Computed values

Task: estimate the PBEsol result for tetragonal HfZrO4 (HZO) (space group P-4m2).
Answer: lattice constant a 3.567 Å, lattice constant c 5.160 Å, density 8.442 g/cm³ and mean distance to the nearest neighbour 2.062 Å